When MoTaTe₄ (P6̄m2) ((0001) biaxial strain, ε = -2.4%) is calculated with rev-vdW-DF2, the volume is 25 Å^3/atom.